Compound	Space group	System	lab value	Method	Shear modulus [GPa]	Young's modulus [GPa]
BiScSe3	P21/m	no spin	-	r2SCAN+rVV10	20.6	51.5
Rh2ZrGa	I4/mmm	-	-	GGA-PBE	68	182
CsFe2P5O16	Pc	-	-	r2SCAN+U	35	85
RbCrO2	R-3m	-	-	r2SCAN+rVV10	80	200
CsAlTi2O6	P-1	-	-	r2SCAN+rVV10	40	104
Lu3BiO4Cl4	P4mm	-	-	r2SCAN+rVV10	32.3	84.6
La2(CN2)3	R-3c	-	-	r2SCAN+rVV10	11.9	33.7
Li2Al3B10	Cmmm	-	-	GGA-PBE	116	284
cubic titania	Fm-3m	-	TiO2 (phase not stated): shear modulus 115 GPa, Young's modulus 287 GPa (single crystal)	GGA-PBE	82	223
AgSc2AsTe2	P-3m1	-	-	r²SCAN	24	63
MgNi2	P63/mmc	-	-	r²SCAN	64	166
PdSO4	C2/c	-	-	r²SCAN	12	32